Simulation summary

According to CHGNet 0.3.0 (machine-learned potential), CaFeF4 [I4/mcm] has a mean atomic volume of 13.4 Å³/atom.

At the AM05 level, Li6CSe [R-3m] shows a lowest zone-center optical phonon frequency (negative if imaginary) of 64.64 cm⁻¹.